First-principles data

A C atom (bonded to O and Cr; one of 5 alike) of intact adsorbed Cr(CO)6 on hydroxylated (-111) surface of monoclinic HfO2 with 2.3 terminal and 2.3 bridging OH groups per nm² (coverage 0.76 per nm²) was studied in r²SCAN ΔSCF on r²SCAN+rVV10 geometries (remark: its lab check passed, but had no case like this; a bond of the surface opens; less sure, as electrons probably drifted into a level that the hole pulls down), where its C 1s core-level binding energy (CLBE, from the surface's pre-adsorption vacuum level, aligned to one measured peak) equals 291.89 eV.

A C atom (in C6H8Ir; bonded to 2 H and 2 C; one of 2 alike) of the adsorbed product of the step O-H* + Ir(MeCp)(chd) → O-Ir(chd)* + MeCpH (chd = 1,3-cyclohexadiene) on α-cristobalite SiO2(101) with 4.9 single silanols per nm² (coverage 0.61 per nm²) was studied in PBEsol ΔSCF on r²SCAN+rVV10 geometries (remark: its lab check passed, but had no case like this; the product may have lower forms), where its C 1s core-level binding energy (CLBE, from the surface's pre-adsorption vacuum level, aligned to one measured peak) equals 290.36 eV.